wurtzite aluminum nitride (space group P63mc), O replacing N (O_N), charge 0, spin 1/2, about Cs symmetry, nucleus: Al with 3 N at 1.86 to 1.87 Å and 1 O at 1.87 Å, 3.2 Å from the atom with the most spin; r2SCAN on HSE06 geometries (remark: this charge is never the stable one); e²qQ/h of ²⁷Al: 11.3 MHz; integrated spin magnetization in the atom's Voronoi volume: 0.009 electrons
theta-alumina, aluminum–oxygen divacancy (Vac_Al–Vac_O), charge +1, spin 1, on the Al site with 4 O at a mean 1.77 Å and the O site with 3 Al at a mean 1.83 Å, about C1 symmetry, nucleus: Al with 4 O at 1.75 to 1.79 Å, 3.41 Å from the atom with the most spin; PBEsol on HSE06 geometries; e²qQ/h of ²⁷Al: -7.19 MHz; integrated spin magnetization in the atom's Voronoi volume: -0.001 electrons
silicon-I, Al–S complex (Al_Si–S_Si), charge 0, spin 1/2, about Cs symmetry, nucleus: Al with 3 Si at 2.41 to 2.42 Å and 1 S at 2.43 Å, part of the defect, 4.07 Å from the atom with the most spin; PBEsol on HSE06 geometries; e²qQ/h of ²⁷Al: 17.2 MHz; integrated spin magnetization in the atom's Voronoi volume: 0.018 electrons